DFT results

crystal; symmetry; functional; remark; result
Ru₃MnTi₄; P4/mmm; r2SCAN; the magnetic order is undecided; "highest magnetic moment on any atom 2.58 μB; magnetisation μ_0M 0.11 T; magnitude of the spin polarization at the Fermi level 24 %; energy gain of the FM state over the most stable alternative spin configuration 5 meV per magnetic atom"
TaFeLaCaO₆; Pc; r²SCAN+U; -; "highest magnetic moment on any atom 3.45 μB; magnetisation μ_0M 0.00 T; energy gain of the FM state over the most stable alternative spin configuration -5 meV per magnetic atom"